Computed values

GGA-PBEsol run on triclinic Au2Ag4Sn3 [P-1] finished: formation energy = -0.06 eV per atom
r2SCAN meta-GGA run on orthorhombic BaLaNS [Pca2_1] finished: formation energy = -1.90 eV per atom
r2SCAN meta-GGA run on trigonal Co2AlSn2 [P-3m1] finished: formation energy = -0.08 eV per atom
GGA-PBEsol run on orthorhombic Y2Ni2Si [Immm] finished: formation energy = -0.69 eV per atom
GGA-PBEsol run on tetragonal In2Sc3Ga2N7 [I4mm] finished: formation energy = -0.84 eV per atom
DFT-LDA run on trigonal Tl6OSe2 [P-3m1] (remark: doubtful: it includes the strain energy of another functional's geometry) finished: formation energy = -0.34 eV per atom
GGA-PBEsol run on tetragonal Zn2InSn2 [I4/mmm] finished: formation energy = 0.08 eV per atom
SOGGA11 run on tetragonal Ag3BiGa2Se6 [I-4] (remark: doubtful: it includes the strain energy of another functional's geometry) finished: formation energy = -0.24 eV per atom
DFT-LDA run on La2NiHgO6 [R-3] (remark: doubtful: it includes the strain energy of another functional's geometry) finished: formation energy = -2.22 eV per atom
BLYP run on monoclinic CrCo2Te4 [C2/m] (remark: doubtful: it includes the strain energy of another functional's geometry) finished: formation energy = 0.17 eV per atom
SCAN+rVV10 run on YPtSiGe [Cm] (remark: doubtful: it includes the strain energy of another functional's geometry) finished: formation energy = -1.10 eV per atom
HSE06+D3(BJ) run on tetragonal ordered SnTaTe0.25Se0.75 [I4mm] finished: formation energy = -0.09 eV per atom
HSE06 hybrid DFT run on tetragonal CaCdMo2O8 [I-4] (remark: doubtful: it includes the strain energy of another functional's geometry) finished: formation energy = -2.17 eV per atom
WC run on Co3GeSi [Cmcm] (remark: doubtful: it includes the strain energy of another functional's geometry) finished: formation energy = -0.22 eV per atom
r2SCAN meta-GGA run on InNaS [R-3m] finished: formation energy = -0.32 eV per atom
optB86b-vdW run on tetragonal TlCoF3 [P4/mmm] finished: formation energy = -1.82 eV per atom
HSE06 hybrid DFT run on monoclinic K2LaYO4 [P2/m] finished: formation energy = -2.81 eV per atom
GGA-PBEsol run on hexagonal CePt2Al3 [P6/mmm] finished: formation energy = -0.95 eV per atom
vdW-DF run on tetragonal Cu6InGe [P4/mmm] (remark: doubtful: it includes the strain energy of another functional's geometry) finished: formation energy = 0.16 eV per atom
GGA-PBEsol run on rhombohedral CdRhBr6 [R-3] finished: formation energy = -0.60 eV per atom
GGA-PBEsol run on UGeS [I4/mmm] finished: formation energy = -0.99 eV per atom
SCAN run on orthorhombic CdAlBr5 [Immm] (remark: doubtful: it includes the strain energy of another functional's geometry) finished: formation energy = -1.04 eV per atom
TM run on cubic NbSb [P2_13] finished: formation energy = -0.39 eV per atom
GGA-PBEsol run on monoclinic Sc6PBi5 [C2/m] finished: formation energy = -0.84 eV per atom